First-principles data

the gas-phase dissociative electron attachment e⁻ + GeCl3(hfac) → GeCl2(hfac)⁻ (rearranged) + Cl, hfac: hexafluoroacetylacetonato; ωB97M-V//ωB97X-D3(BJ) (remark: not checked against measurements); Eth (thermochemical, 0 K): -0.69 eV